Simulation summary

[RPBE//rev-vdW-DF2] reaction Cu(hfac)(vtms)* + H* → Cu(vtms)* + Hhfac* on Al-terminated θ-CuAl2(001), Hhfac: hexafluoroacetylacetone (enol), hfac: hexafluoroacetylacetonate, vtms: vinyltrimethylsilane, SiC5H12 (remark: this method puts whole depositions too far uphill): reaction energy at infinite separation of the adsorbed species = -0.43 eV